- amorphous InZnO_x (In/Zn = 1/3), Zn atom (bonded to 4 O; 3.71 Å from the defect) at an O vacancy holding one H (charge +1; as H on metal; the missing O was bonded to 4 Zn; nearest metals Zn at 1.9 Å, Zn at 2.0 Å, Zn at 2.0 Å, Zn at 3.0 Å and Zn at 3.5 Å): r2SCAN (remark: such values missed their lab check; a learned potential made the glass) ⁶⁷Zn quadrupolar coupling constant C_Q 22.2 MHz, η_Q 0.75
- amorphous InZnO_x (In/Zn = 1/5), Zn atom (neighbours O at 1.90, 1.91 and 2.00 Å; nearest metal Zn at 3.03 Å; 2.76 Å from the defect) at an O vacancy (charge +2; the missing O was bonded to 3 In and 1 Zn; nearest metals In at 2.3 Å, In at 2.4 Å, In at 2.7 Å, Zn at 2.8 Å and Zn at 3.2 Å): LAK on r2SCAN geometries (remark: such values missed their lab check; a learned potential made the glass) ⁶⁷Zn quadrupolar coupling constant C_Q 48.9 MHz, η_Q 0.46
- amorphous GaZnO_x (Ga/Zn = 1/2), Zn atom (bonded to 4 O; 3.64 Å from the defect) at interstitial H (charge -1; as a hydroxyl; nearest metals Zn at 2.4 Å, Zn at 2.6 Å, Zn at 2.6 Å, Zn at 2.6 Å and Zn at 2.7 Å): r2SCAN (remark: such values missed their lab check; a learned potential made the glass; metals trap two of the electrons, and in HSE06 such forms are almost never as stable as charge +1; includes a lasting rearrangement of the glass) ⁶⁷Zn quadrupolar coupling constant C_Q 32.6 MHz, η_Q 0.25